First-principles data

According to r2SCAN+SOC, a neutral In-on-W antisite in Ti4WIn3 (P4/mmm) (32-atom cell, from the pure elements) has a formation energy E_f of 0.2 eV.
According to HSE06, neutral interstitial C in Pt9Sn2Bi (P4/mmm, #123) (pure-element reservoirs, 24-atom supercell) (remark: doubtful: it includes the strain energy of another functional's geometry) has a formation energy E_f of 3.2 eV.